Computed values

| Formula | System | Theory | Restoring force on the hydrogen atom at t = 2.14 fs [eV/Å] | Restoring force on the hydrogen atom at t = 4.96 fs [eV/Å] | Restoring force on the hydrogen atom at t = 9.24 fs [eV/Å] | Restoring force on the hydrogen atom at t = 15.34 fs [eV/Å] |
|---|---|---|---|---|---|---|
| HBr/Si(100) at a coverage of 1.7 HBr per nm² (starting from the clean p(2×2) buckled-dimer surface) | recoil ejection of H from the surface, 3.7 eV H recoil perpendicular to and away from the surface, site 0.64 Å below the outermost atom, 1 H–Si surface bond, cell area 1.18 nm², 0 K, one run | r2SCAN molecular dynamics | 2.96 | 2.43 | 0.78 | 0.30 |